First-principles data

formula & method & remark & static dielectric constant \\
\hline
amorphous Si43Ge5Se45S7 & r2SCAN & a learned potential made the glass & 8.28 \\
amorphous Ge–Te–Se (30 at.% Ge, 53 at.% Te and 17 at.% Se) & r2SCAN & a learned potential made the glass & 19.5 \\
amorphous NbZrOx (Nb:Zr = 59:41) & r2SCAN & a learned potential made the glass & 22.2 \\
amorphous ZrHfYOx (Zr:Hf:Y = 34:33:33) & r2SCAN & a learned potential made the glass & 18.8 \\